{"compound": "W3Y2O12", "space_group": "P-1", "method": "DD-r2SCANH with spin-orbit coupling", "excess of the smallest direct bandgap over the fundamental bandgap at the DD-r2SCANH level [eV]": 0.02}